{"formula": "Mg3Zn2Se5", "sg": "I-4m2", "case": "+1% uniaxial strain along [110]", "xc": "TM", "computed lowest direct bandgap [eV]": 2.224}
{"formula": "C1 Hf1 Zr1", "sg": "P3m1, No. 156", "xc": "r2SCAN meta-GGA", "atomic volume [Å³ per atom]": 17.0}
{"formula": "Mn2GaC MAX phase", "sg": "P63/mmc, No. 194", "xc": "DFT-LDA", "atomic volume [Å³ per atom]": 10.3}
{"formula": "I2 Sr2 Te1", "sg": "R-3m, No. 166", "xc": "optB88-vdW", "hole effective mass m_h* harmonically averaged over directions [m_0]": 0.635, "Hill-averaged shear modulus G_H [GPa]": 9.19, "Hill-averaged Young's modulus [GPa]": 23.40, "C11 [GPa]": 36.96, "C12 [GPa]": 10.42}
{"formula": "Al1 Br1 F1 I1", "sg": "R3m, No. 160", "xc": "r²SCAN+rVV10", "conduction-band effective mass [m_0]": 0.84}
{"formula": "ZnGeO3", "sg": "C2/m", "xc": "HSE06 hybrid DFT", "computed E_g [eV]": 3.47}
{"formula": "Pb3Zr2TiO9", "sg": "P3m1", "xc": "mBEEF", "computed E_g [eV]": 3.29}
{"formula": "Cd2ZnS2Te", "sg": "P3m1", "xc": "BEEF-vdW", "C44 [GPa]": 14.57, "Poisson's ratio ν_H in the Hill approximation": 0.340, "isotropic aggregate V_P [km/s]": 3.674, "aggregate shear-wave velocity V_S [km/s]": 1.811, "Debye temperature from elastic constants [K]": 199.8}
{"formula": "Hg4 Mg1 Se4 Te1", "sg": "Imm2, No. 44", "xc": "r2SCAN meta-GGA", "atomic volume [Å³ per atom]": 30.2}
{"formula": "Cu3 Se2 Ta1 Te2", "sg": "Cmm2, No. 35", "xc": "WC", "computed E_g [eV]": 1.17}
{"formula": "Bi1 K2 S4 Y1", "sg": "P2/m, No. 10", "case": "ε_[100] = +0.75%, uniaxial", "xc": "HSE06 hybrid DFT", "maximum first-shell bond length around yttrium [Å]": 2.773, "average transverse strain [%]": -0.191}
{"formula": "Na3 P2 Sb1 Sr3", "sg": "P-62m, No. 189", "xc": "GW (G0W0 from HSE06)", "computed lowest direct bandgap [eV]": 1.952}
{"formula": "Cd1 K1 Na1 Sn1", "sg": "F-43m, No. 216", "xc": "GGA-PBEsol", "atomic volume [Å³ per atom]": 26.5}
{"formula": "Al6 As4 Ga1 N3", "sg": "R3m, No. 160", "xc": "PET-MAD-S 1.6 (machine-learned potential)", "E_f [eV atom⁻¹]": -0.49}
{"formula": "C2 Cd1 Ni1 O6", "sg": "R-3, No. 148", "xc": "GGA-PBEsol", "remark": "doubtful", "hole effective mass m_h* harmonically averaged over directions [m_0]": 2.137}
{"formula": "Ti4CSb2N", "sg": "P-3m1", "xc": "GGA-PBEsol", "lowest zone-center optical phonon frequency (negative if imaginary) [1/cm]": 83.66, "basal-plane ρ_e-ph at 300 K [uOhm cm]": 16.63, "c-axis resistivity due to electron-phonon scattering at 300 K [uOhm cm]": 34.86, "electron-phonon coupling strength λ": 0.386, "conduction-electron mean free path at 300 K [nm]": 6.228}
{"formula": "Ba2 O4 Ta1", "sg": "I4/mmm, No. 139", "case": "2 GPa", "xc": "optB88-vdW", "lowest zone-center optical phonon frequency (negative if imaginary) [1/cm]": 98.80}
{"formula": "Ca1 Cu2 S4 Si1", "sg": "I-42m, No. 121", "case": "ε_[100] = +1.6%, uniaxial", "xc": "HSE06 hybrid DFT", "remark": "without LO-TO splitting", "highest-frequency Γ mode without LO–TO splitting [1/cm]": 525}
{"formula": "Ba1 Cd1 In3", "sg": "I-4m2, No. 119", "case": "ε_[100] = +2%, uniaxial", "xc": "PET-MAD-S 1.6 (machine-learned potential)", "atomic volume [Å³ per atom]": 29.6}
{"formula": "ordered Sc0.5Al0.5N", "sg": "Cmmm, No. 65", "xc": "optPBE-vdW", "computed E_g [eV]": 2.49}
{"formula": "Ga2Al2N3P", "sg": "P3m1", "case": "+2.4% uniaxial strain along [1-100]", "xc": "MGGAC", "density of states N(E) averaged over approximately E_F ± 0.2 eV [states/eV per atom]": 0.027}
{"formula": "N6 Nb1 Ti1 Zr4", "sg": "P3m1, No. 156", "xc": "GGA-PBEsol", "C33 [GPa]": 447.3, "C44 [GPa]": 206.3, "Poisson's ratio ν_H in the Hill approximation": 0.260, "isotropic aggregate V_P [km/s]": 8.234, "aggregate shear-wave velocity V_S [km/s]": 4.689, "Debye temperature from elastic constants [K]": 694.5}
{"formula": "Co1 In2 Ni2", "sg": "P3m1, No. 156", "xc": "r2SCAN meta-GGA", "remark": "doubtful", "C44 [GPa]": 50.81, "Poisson's ratio ν_H in the Hill approximation": 0.392, "isotropic aggregate V_P [km/s]": 4.207, "aggregate shear-wave velocity V_S [km/s]": 1.772, "Debye temperature from elastic constants [K]": 237.9}
{"formula": "BeTe", "sg": "F-43m", "case": "+1.2% biaxial strain in the (110) plane", "xc": "GFN1-xTB (tight binding)", "atomic volume [Å³ per atom]": 21.8}
{"formula": "cesium nitrate (CsNO3)", "sg": "R32, No. 155", "xc": "HSE06 hybrid DFT", "remark": "doubtful", "hole effective mass m_h* harmonically averaged over directions [m_0]": 5.343}
{"formula": "Cd1 Pb4 S3 Se2", "sg": "I4mm, No. 107", "case": "(110)-plane biaxial strain: +2.25%, cell clamped out of plane", "xc": "r2SCAN meta-GGA", "remark": "without LO-TO splitting", "highest-frequency Γ mode without LO–TO splitting [1/cm]": 223}
{"formula": "Al3PO7", "sg": "R3m", "xc": "GGA-PBEsol", "Debye temperature from elastic constants [K]": 789.4}
{"formula": "stannite-type copper manganese tin selenide", "case": "(001) plane strained biaxially by -1%", "xc": "HSE06 hybrid DFT", "magnetic moment [Bohr magnetons per atom]": 0.62}
{"formula": "Nb1 P2 Ti1", "sg": "R3m, No. 160", "case": "cell parameters taken from ScNbP2", "xc": "r2SCAN meta-GGA", "ab-plane ρ × λ [10⁻¹⁶ Ω m²]": 15.00, "c-axis resistivity scaling figure of merit (ρ_0λ) [10⁻¹⁶ Ω m²]": 11.23}
{"formula": "Al1 Co1 Ir1 Ti1", "sg": "Pmmm, No. 47", "xc": "GGA-PBEsol", "Poisson's ratio ν_H in the Hill approximation": 0.316, "isotropic aggregate V_P [km/s]": 5.708, "aggregate shear-wave velocity V_S [km/s]": 2.963, "Debye temperature from elastic constants [K]": 418.0}
{"formula": "N1 Sc1 Zr1", "sg": "P-6m2, No. 187", "case": "(11-20) plane strained biaxially by -0.75%", "xc": "GGA-PBEsol", "lowest zone-center optical phonon frequency (negative if imaginary) [1/cm]": 45.96}
{"formula": "Hf1 La1 Na1 O6 Sn1", "sg": "R3, No. 146", "xc": "SevenNet-l3i5 (machine-learned potential)", "E_f [eV atom⁻¹]": -2.70}